Task: estimate the ωB97X-D3(BJ) result for the reactant complex of the gas-phase abstraction Ru(EtCp)(dmpd) + H → Ru(CH3C(CH2)CHC(CH2)CH2)(EtCp) + H2 (doublet; dmpd: 2,4-dimethylpentadienyl).
Answer: S − S(separated reactants) at 298 K and 1 bar -87.4 J/(mol K), length of the additional Ru-H bond between the two reactants 1.59 Å, MBO of the extra Ru–H bond between the two reactants 0.86, overall charge on the first reactant's atoms by Hirshfeld (stockholder) partitioning 0.10 e and sum of atomic spin populations over the first reactant 0.96